Simulation summary

When wolframite-type MgMoO4 (space group P2/c, No. 13) is calculated with DFT-r2SCAN (remark: doubtful: it includes the strain energy of another functional's geometry), the energy relative to the Cmcm structure is -7.76 meV/atom.
When cubic NbSi (space group Pm-3m, No. 221) is calculated with DFT-HSE06 (remark: doubtful: it includes the strain energy of another functional's geometry), the energy relative to the Cmcm structure is 481.6 meV/atom.
When orthorhombic InO4V (space group Pnc2, No. 30) is calculated with WC (remark: doubtful: it includes the strain energy of another functional's geometry), the energy relative to the Cmcm structure is 21.07 meV/atom.
We ran DFT (LDA) on MgSO4 (space group Pmn21) and found that its energy relative to the Cmcm structure is 26.99 meV/atom.
When cubic SiZr (space group Fm-3m, No. 225) is calculated with PET-OMAD-S (machine-learned potential), the energy relative to the Cmcm structure is 286.6 meV/atom.
When ZrSi2 (space group P6/mmm) is calculated with LDA (VWN) (remark: doubtful: it includes the strain energy of another functional's geometry), the energy relative to the Cmcm structure is 370.6 meV/atom.
We ran SCAN+rVV10 on MgO3Si ilmenite and found that its energy relative to the Cmcm structure is -132.7 meV/atom.